Computed values

Calculations on Ca3Ag3Zn [C2/m, no. 12] with DFT (r2SCAN) yield a N(EF) of 0.49 per eV per atom. Calculations on VCrP [Ima2] with DFT (r2SCAN) yield a N(EF) of 0.56 per eV per atom.